First-principles data

Q: What does ωB97X-D3(BJ) give for the ligand redistribution MoCl5(g) + SiH(CH3)3(g) → MoHCl4(g) + SiCl(CH3)3(g)?
A: The distance between the newly bonded Mo and H atoms in the first product is 1.64 Å, the Mayer bond order of the first product's new molybdenum–hydrogen bond is 0.92, the Hirshfeld charge of Mo in the first product is 0.61 e, the Si-Cl distance (new bond, second product) is 2.08 Å, the MBO(Si–Cl) for the new bond in the second product is 1.09 and the Hirshfeld charge on Si in the second product is 0.39 e.

Q: What does transition-state theory on r²SCAN+rVV10 give for bis(ethylbenzene)molybdenum adsorbed on a full inhibitor layer of aniline (bound by aniline → C6H6N* + ½ H2; 2.6 per nm²), less one molecule per cell, on bare Mo(110) (1.54 nm² cell) (remark: not checked against measurements; a structure isn't fully relaxed; with estimated vibrations)?
A: The Arrhenius activation energy of molecular desorption at 250 °C is 1.71 eV, the log10 of the attempt frequency for molecular desorption in s⁻¹ at 250 °C is 19.1, the base-10 logarithm of the rate constant for desorption of the intact molecule in s⁻¹ at 150 °C is -1.3, the base-10 logarithm of the rate constant for desorption of the intact molecule in s⁻¹ at 250 °C is 2.6 and the base-10 logarithm of the rate constant for desorption of the intact molecule in s⁻¹ at 350 °C is 5.2.

Task: estimate the r²SCAN on HSE06 geometries result for B on Si's site next to B on Si's site in beta-Si3N4 (space group P63/m) (charge -1, spin 1/2, about Cs symmetry).
Answer: total boron spin population -0.03 electrons, total nitrogen spin population 1.02 electrons and total silicon spin population 0.00 electrons

Q: What does DFT (LDA) give for TiO2 crystallized in the anatase phase ((001) film strained 50% of the way to the lattice of SrRuO3, space group I41/amd, the ideal anatase cell's axes a ≤ b) (remark: the same calculation in r2SCAN+rVV10 missed its lab check; r2SCAN+rVV10 missed a lab check of how strain shifts anatase's soft mode)?
A: The soft phonon frequency for polarization along a is 205 cm-1, the soft-mode wavenumber along b is 205 cm-1, the soft-mode frequency along the c axis is 360 cm-1, the relative weight of the soft mode in the phonon part of the permittivity (E ∥ a) is 0.89, the soft-mode share of the b-axis lattice permittivity is 0.89 and the soft-mode share of the c-axis lattice permittivity is 1.

Task: estimate the DFT-r2SCAN result for Mo migration by the interstitial mechanism in Ti2CN (space group I41/amd) (an ordered alloy).
Answer: Bader charge on Mo at the saddle point 0.88 e, μ(Mo) at the transition state 0.0 Bohr magnetons, relaxation volume at the saddle point 26.8 Å3, shortest Mo-N interatomic distance at the saddle point 1.85 Å, shortest Mo-C interatomic distance at the saddle point 2.03 Å and shortest Mo-Ti interatomic distance at the saddle point 2.18 Å

Task: estimate the a collision-limit estimate on CCSD(T)//PBE0-D3(BJ) result for the gas-phase reaction AuBr → Au + Br (remark: not checked against measurements).
Answer: log₁₀ of the upper-bound high-pressure-limit rate coefficient in s⁻¹ at 200 °C -13.2, log₁₀ of the upper-bound high-pressure-limit rate coefficient in s⁻¹ at 300 °C -8.4 and log₁₀ of the upper-bound high-pressure-limit rate coefficient in s⁻¹ at 400 °C -5.0

Q: What does PBE0-D3(BJ)//ωB97X-D3(BJ) give for the gas-phase dissociative ionization e⁻ + Zr(SiH3)(OMe)3 → Zr(SiH3)(OMe)2 + OCH3⁺ (rearranged) + 2 e⁻ (remark: not checked against measurements)?
A: The 0 K thermochemical threshold energy is 12.32 eV.

Task: estimate the HSE06 on r²SCAN+rVV10 geometries result for a freestanding (100)-oriented monoclinic Hf0.5Zr0.5O2 (P21/c) thin film with a thickness of 6 cation layers (alternating planes of hafnium and zirconium, lateral lattice allowed to relax, areas as originally cut, pristine surfaces) (remark: this method missed its lab check; the k-mesh can miss a band edge).
Answer: mean bulk-based ionization potential (IP) of the top and bottom surfaces 8.58 eV

Q: What does B2GP-PLYP-D3(BJ)//ωB97X-D3(BJ) give for the Cl⁻ + Cu(CO)⁺ ion-pair channel of gas-phase CuCl(CO) under electron impact (remark: not checked against measurements)?
A: The 0 K thermochemical threshold energy is 8.17 eV.

Task: estimate the r²SCAN ΔSCF on r²SCAN+rVV10 geometries result for a C atom (in a molecule with no bond to the surface; bonded to 3 H and C) of intact adsorbed EtI on a-SiO2 functionalized with OH at 4.1 groups/nm² (θ = 0.69 nm⁻²) (remark: its lab check passed, but had no case like this; one small patch, and a learned potential made the glass; the surface is metastable, as it has a lower form).
Answer: carbon 1s ionisation energy referred to the adsorbate-free surface's vacuum level after calibration against a single measured line 290.23 eV

Q: What does LAK on r²SCAN geometries give for an O atom (bonded to 1 In and 2 Zn at 1.87 to 2.08 Å) in low-density a-InGaZnO4 (ρ = 5.53 g/cm³) (no defects, quench #8) (remark: such values missed their lab check; a learned potential made the glass)?
A: The C_Q(¹⁷O) is 3.99 MHz.

Task: estimate the transition-state theory on rev-vdW-DF2//r²SCAN+rVV10 result for the reaction Si3H8(g) → SiH(SiH3)2* + H* (dissociative adsorption) at two bonded surface atoms (bare Ge and bare Ge) on Ge(110) surface with its remaining dangling bonds terminated by H (1.36 nm² supercell) (remark: r2SCAN+rVV10 missed its lab check on barriers).
Answer: base-10 logarithm of the per-site rate (s⁻¹, per free site) of barrier crossing from the gas at 1 Torr and 300 °C -2.8, base-10 logarithm of the per-site rate (s⁻¹, per free site) of barrier crossing from the gas at 1 Torr and 400 °C -2.3, base-10 logarithm of the per-site rate (s⁻¹, per free site) of barrier crossing from the gas at 1 Torr and 500 °C -1.9, lg(k/s⁻¹), adsorbed state → TS, at 300 °C 5.3, lg(k/s⁻¹), adsorbed state → TS, at 400 °C 6.3 and lg(k/s⁻¹), adsorbed state → TS, at 500 °C 7.0